At the r2SCAN+U level, cubic perovskite RbVF$_{3}$ shows an rms vibrational amplitude of rubidium along a single axis at T = 0 K of 0.047 Å, an rms vibrational amplitude of vanadium along a single axis at T = 0 K of 0.040 Å and an rms vibrational amplitude of fluorine along a single axis at T = 0 K of 0.066 Å.
At the r2SCAN+rVV10 level, LiMnO4·3H2O (P63mc) shows an rms vibrational amplitude of lithium along a single axis at T = 0 K of 0.090 Å, an rms vibrational amplitude of manganese along a single axis at T = 0 K of 0.046 Å, an rms vibrational amplitude of oxygen along a single axis at T = 0 K of 0.073 Å and an rms vibrational amplitude of hydrogen along a single axis at T = 0 K of 0.154 Å.
At the r2SCAN+U level, ordered SrW$_{0.5}$Mo$_{0.5}$O$_{3}$ (#14) shows an rms vibrational amplitude of strontium along a single axis at T = 0 K of 0.041 Å, an rms vibrational amplitude of tungsten along a single axis at T = 0 K of 0.025 Å, an rms vibrational amplitude of molybdenum along a single axis at T = 0 K of 0.030 Å and an rms vibrational amplitude of oxygen along a single axis at T = 0 K of 0.058 Å.
At the DFT-r2SCAN level, Zn$_{2}$GaO$_{2}$N (#36) shows an rms vibrational amplitude of zinc along a single axis at T = 0 K of 0.042 Å, an rms vibrational amplitude of gallium along a single axis at T = 0 K of 0.037 Å, an rms vibrational amplitude of oxygen along a single axis at T = 0 K of 0.053 Å and an rms vibrational amplitude of nitrogen along a single axis at T = 0 K of 0.050 Å.